Simulation summary

Task: estimate the r²SCAN+U result for AsBiCrO₆ (C2, monoclinic).
Answer: per-atom electron population of the occupied As(4s) states 0.7, barycentre of the filled part of the As 4s band referenced to the valence band edge E_v -9.75 eV, per-atom electron population of the occupied As(4p) states 1.1, barycentre of the filled part of the As 4p band referenced to the valence band edge E_v -6.06 eV, per-atom electron population of the occupied O(2p) states 4.9 and barycentre of the filled part of the O 2p band referenced to the valence band edge E_v -3.42 eV

Task: estimate the r²SCAN+U result for CuFeO₅P (Pnma, orthorhombic).
Answer: per-atom electron population of the occupied O(2p) states 5.1 and barycentre of the filled part of the O 2p band referenced to the valence band edge E_v -3.91 eV

Task: estimate the r²SCAN+U+rVV10 result for the cesium copper manganese chloride CsCuMnCl₅ (C2/c, monoclinic).
Answer: per-atom electron population of the occupied Cs(5p) states 6.0, barycentre of the filled part of the Cs 5p band referenced to the valence band edge E_v -6.51 eV, per-atom electron population of the occupied Cu(3d) states 9.4, barycentre of the filled part of the Cu 3d band referenced to the valence band edge E_v -2.23 eV, per-atom electron population of the occupied Mn(3d) states 5.2 and barycentre of the filled part of the Mn 3d band referenced to the valence band edge E_v -3.31 eV

Q: What does DFT (r2SCAN) give for Ge₃Sc₁₀Te₃ (P6̄2m, hexagonal)?
A: The per-atom electron population of the occupied Sc(3d) states is 2.0, the occupied Sc 3d band centre relative to E_F is -1.79 eV, the per-atom electron population of the occupied Ge(4s) states is 1.5, the occupied Ge 4s band centre relative to E_F is -8.85 eV, the per-atom electron population of the occupied Ge(4p) states is 3.5 and the occupied Ge 4p band centre relative to E_F is -2.51 eV.

Task: estimate the DFT (r2SCAN) result for AsAu₂Na₄P (Amm2, orthorhombic).
Answer: per-atom electron population of the occupied P(3p) states 4.4 and barycentre of the filled part of the P 3p band referenced to the valence band edge E_v -2.11 eV

Q: What does DFT (r2SCAN) give for the titanium nickel arsenide Ti₃Ni₄As₄ (I4̄2m, tetragonal)?
A: The per-atom electron population of the occupied Ti(3d) states is 2.9, the barycentre of the filled part of the Ti 3d band referenced to the valence band edge E_v is -2.16 eV, the per-atom electron population of the occupied Ni(3d) states is 8.8, the barycentre of the filled part of the Ni 3d band referenced to the valence band edge E_v is -2.28 eV, the per-atom electron population of the occupied As(4s) states is 1.6 and the barycentre of the filled part of the As 4s band referenced to the valence band edge E_v is -11.47 eV.

Task: estimate the DFT (r2SCAN) result for ScCoGe3 (Cmmm).
Answer: per-atom electron population of the occupied Ge(4p) states 2.9 and occupied Ge 4p band centre relative to E_F -3.75 eV

Task: estimate the DFT (r2SCAN) result for the manganese cobalt gallium nitride MnCo₂GaN (P4/mmm, tetragonal).
Answer: per-atom electron population of the occupied Ga(4p) states 2.5, occupied Ga 4p band centre relative to E_F -3.93 eV, per-atom electron population of the occupied N(2p) states 4.3 and occupied N 2p band centre relative to E_F -6.92 eV

Q: What does DFT (r2SCAN) give for ScNi7 (P-6m2)?
A: The per-atom electron population of the occupied Sc(3d) states is 2.1, the occupied Sc 3d band centre relative to E_F is -2.88 eV, the per-atom electron population of the occupied Ni(3d) states is 8.8 and the occupied Ni 3d band centre relative to E_F is -2.16 eV.

Q: What does r²SCAN+rVV10 give for Br₁₂GePb₅ (C2/m, monoclinic)?
A: The per-atom electron population of the occupied Pb(6s) states is 2.0, the barycentre of the filled part of the Pb 6s band referenced to the valence band edge E_v is -6.65 eV, the per-atom electron population of the occupied Pb(6p) states is 1.4, the per-atom electron population of the occupied Ge(4s) states is 2.0, the barycentre of the filled part of the Ge 4s band referenced to the valence band edge E_v is -5.89 eV and the per-atom electron population of the occupied Ge(4p) states is 1.6.

Task: estimate the DFT (r2SCAN) result for the yttrium iridium zinc silicide Y₂Ir₄ZnSi₃ (P4̄m2, tetragonal).
Answer: per-atom electron population of the occupied Y(4d) states 2.1, occupied Y 4d band centre relative to E_F -3.07 eV, per-atom electron population of the occupied Ir(5d) states 8.2, occupied Ir 5d band centre relative to E_F -3.34 eV, per-atom electron population of the occupied Zn(3d) states 9.9 and occupied Zn 3d band centre relative to E_F -7.59 eV

Q: What does DFT (r2SCAN) give for the uranium iridium boride UIr₃B₂ (P6/mmm, hexagonal)?
A: The per-atom electron population of the occupied B(2p) states is 2.5 and the occupied B 2p band centre relative to E_F is -5.14 eV.

Task: estimate the DFT (r2SCAN) result for intermetallic Hf₃Pd₂PtGa₃ (P6̄, hexagonal).
Answer: per-atom electron population of the occupied Ga(4s) states 1.1, occupied Ga 4s band centre relative to E_F -7.04 eV, per-atom electron population of the occupied Ga(4p) states 2.4 and occupied Ga 4p band centre relative to E_F -3.14 eV

Task: estimate the r²SCAN+rVV10 result for K₂Se₂TeTi (Cmcm, orthorhombic).
Answer: per-atom electron population of the occupied K(3p) states 6.0, barycentre of the filled part of the K 3p band referenced to the valence band edge E_v -14.01 eV, per-atom electron population of the occupied Ti(3d) states 2.7, barycentre of the filled part of the Ti 3d band referenced to the valence band edge E_v -2.30 eV, per-atom electron population of the occupied Te(5s) states 1.8 and barycentre of the filled part of the Te 5s band referenced to the valence band edge E_v -10.02 eV

Task: estimate the DFT (r2SCAN) result for intermetallic VCrAl (I4mm, tetragonal).
Answer: per-atom electron population of the occupied V(3d) states 3.9, barycentre of the filled part of the V 3d band referenced to the valence band edge E_v -1.66 eV, per-atom electron population of the occupied Cr(3d) states 5.2, barycentre of the filled part of the Cr 3d band referenced to the valence band edge E_v -1.96 eV, per-atom electron population of the occupied Al(3p) states 2.4 and barycentre of the filled part of the Al 3p band referenced to the valence band edge E_v -3.15 eV

Task: estimate the DFT (r2SCAN) result for CaRhAlSi2 (I-4m2).
Answer: per-atom electron population of the occupied Rh(4d) states 8.5, occupied Rh 4d band centre relative to E_F -2.81 eV, per-atom electron population of the occupied Al(3p) states 2.3, occupied Al 3p band centre relative to E_F -4.45 eV, per-atom electron population of the occupied Si(3p) states 3.2 and occupied Si 3p band centre relative to E_F -3.47 eV

Q: What does r²SCAN+U give for WO2 (P42/mnm)?
A: The per-atom electron population of the occupied W(5d) states is 3.6, the occupied W 5d band centre relative to E_F is -4.53 eV, the per-atom electron population of the occupied O(2p) states is 5.0 and the occupied O 2p band centre relative to E_F is -5.62 eV.

Task: estimate the DFT (r2SCAN) result for Ga4GeS4 (Pa-3).
Answer: per-atom electron population of the occupied Ga(4s) states 1.0, barycentre of the filled part of the Ga 4s band referenced to the valence band edge E_v -6.40 eV, per-atom electron population of the occupied Ga(4p) states 1.7, per-atom electron population of the occupied Ge(4s) states 1.2, barycentre of the filled part of the Ge 4s band referenced to the valence band edge E_v -7.96 eV and per-atom electron population of the occupied Ge(4p) states 2.9

Task: estimate the r²SCAN+U result for the barium lanthanum copper oxide Ba₄La₂Cu₂O₉ (P4̄n2, tetragonal).
Answer: per-atom electron population of the occupied Cu(3d) states 9.3, barycentre of the filled part of the Cu 3d band referenced to the valence band edge E_v -3.54 eV, per-atom electron population of the occupied O(2p) states 5.1 and barycentre of the filled part of the O 2p band referenced to the valence band edge E_v -1.64 eV

Q: What does DFT (r2SCAN) give for intermetallic Sc₄Mg₃Ag (P4/mmm, tetragonal)?
A: The per-atom electron population of the occupied Sc(3d) states is 2.0, the occupied Sc 3d band centre relative to E_F is -1.06 eV, the per-atom electron population of the occupied Ag(4d) states is 9.7 and the occupied Ag 4d band centre relative to E_F is -5.31 eV.

Q: What does r²SCAN+rVV10 give for RbKZrBr6 (P-31c)?
A: The per-atom electron population of the occupied Rb(4p) states is 6.0, the barycentre of the filled part of the Rb 4p band referenced to the valence band edge E_v is -9.10 eV, the per-atom electron population of the occupied K(3p) states is 6.0, the barycentre of the filled part of the K 3p band referenced to the valence band edge E_v is -11.77 eV, the per-atom electron population of the occupied Zr(4d) states is 2.5 and the per-atom electron population of the occupied Br(4p) states is 5.5.

Q: What does DFT (r2SCAN) give for intermetallic Y₂Mg₂Cu₁₅ (R3̄m, rhombohedral)?
A: The per-atom electron population of the occupied Y(4d) states is 2.3, the occupied Y 4d band centre relative to E_F is -2.61 eV, the per-atom electron population of the occupied Cu(3d) states is 9.8 and the occupied Cu 3d band centre relative to E_F is -3.18 eV.

Q: What does DFT (r2SCAN) give for the lanthanum palladium gold nitride La₆PdAu₂N (P2₁/c, monoclinic)?
A: The per-atom electron population of the occupied La(5d) states is 2.0, the occupied La 5d band centre relative to E_F is -1.76 eV, the per-atom electron population of the occupied La(4f) states is 0.2, the occupied La 4f band centre relative to E_F is -1.99 eV, the per-atom electron population of the occupied Pd(4d) states is 9.2 and the occupied Pd 4d band centre relative to E_F is -3.75 eV.

Q: What does DFT (r2SCAN) give for intermetallic YPt₂Zn₉ (I4₁/amd, tetragonal)?
A: The per-atom electron population of the occupied Y(4d) states is 2.7, the occupied Y 4d band centre relative to E_F is -2.21 eV, the per-atom electron population of the occupied Pt(5d) states is 9.4, the occupied Pt 5d band centre relative to E_F is -3.54 eV, the per-atom electron population of the occupied Zn(3d) states is 10 and the occupied Zn 3d band centre relative to E_F is -7.53 eV.

Task: estimate the DFT (r2SCAN) result for GdPd2Cd (P63/mmc).
Answer: per-atom electron population of the occupied Gd(5d) states 2.1, occupied Gd 5d band centre relative to E_F -2.50 eV, per-atom electron population of the occupied Gd(4f) states 7.0, occupied Gd 4f band centre relative to E_F -5.50 eV, per-atom electron population of the occupied Pd(4d) states 9.4 and occupied Pd 4d band centre relative to E_F -3.02 eV

Q: What does DFT (r2SCAN) give for intermetallic TaRuPdPt (Pmmm, orthorhombic)?
A: The per-atom electron population of the occupied Pt(5d) states is 8.8 and the occupied Pt 5d band centre relative to E_F is -4.14 eV.

Q: What does DFT (r2SCAN) give for the calcium copper scandium sulfide CaCuScS₃ (Pnma, orthorhombic)?
A: The per-atom electron population of the occupied Cu(3d) states is 9.7, the barycentre of the filled part of the Cu 3d band referenced to the valence band edge E_v is -2.30 eV, the per-atom electron population of the occupied Sc(3d) states is 1.7, the per-atom electron population of the occupied S(3p) states is 5.0 and the barycentre of the filled part of the S 3p band referenced to the valence band edge E_v is -3.30 eV.

Task: estimate the DFT (r2SCAN) result for Hg2SnF8 (C2/m).
Answer: per-atom electron population of the occupied Hg(5d) states 9.9, barycentre of the filled part of the Hg 5d band referenced to the valence band edge E_v -3.46 eV, per-atom electron population of the occupied Sn(5s) states 0.5, barycentre of the filled part of the Sn 5s band referenced to the valence band edge E_v -6.74 eV, per-atom electron population of the occupied Sn(5p) states 0.6 and barycentre of the filled part of the Sn 5p band referenced to the valence band edge E_v -4.10 eV

Q: What does DFT (r2SCAN) give for intermetallic BaCaAg₁₇ (R3m, rhombohedral)?
A: The per-atom electron population of the occupied Ba(5p) states is 6.0, the occupied Ba 5p band centre relative to E_F is -13.98 eV, the per-atom electron population of the occupied Ag(4d) states is 9.9 and the occupied Ag 4d band centre relative to E_F is -4.84 eV.

Q: What does DFT (r2SCAN) give for intermetallic CeNiIn₄ (Cmcm, orthorhombic)?
A: The per-atom electron population of the occupied Ce(5d) states is 2.3, the occupied Ce 5d band centre relative to E_F is -2.29 eV, the per-atom electron population of the occupied Ce(4f) states is 1.2, the occupied Ce 4f band centre relative to E_F is -0.47 eV, the per-atom electron population of the occupied Ni(3d) states is 8.9 and the occupied Ni 3d band centre relative to E_F is -1.84 eV.

Q: What does r²SCAN+rVV10 give for the copper zirconium telluride Cu₄ZrTe₄ (I4̄2m, tetragonal)?
A: The per-atom electron population of the occupied Te(5p) states is 4.6 and the barycentre of the filled part of the Te 5p band referenced to the valence band edge E_v is -3.16 eV.

Task: estimate the r²SCAN+rVV10 result for AsBa₂Sb (Cm, monoclinic).
Answer: per-atom electron population of the occupied Ba(5p) states 6.0, occupied Ba 5p band centre relative to E_F -14.12 eV, per-atom electron population of the occupied Sb(5s) states 1.7, occupied Sb 5s band centre relative to E_F -9.02 eV, per-atom electron population of the occupied Sb(5p) states 4.4 and occupied Sb 5p band centre relative to E_F -2.30 eV